DFT results

AlN:C (P63mc, [C] = 3.0×10²¹ cm⁻³, 6.25% of Al sites), neutral dopant array, unrelaxed cell (undoped r2SCAN lattice), site symmetry m, SOC off by HSE06 on r²SCAN geometries (remark: not checked against measurements) → C character of the CBM 5.2 %, spin splitting at the bottom of the conduction band (E$_{minority}$ − E$_{majority}$) 0.084 eV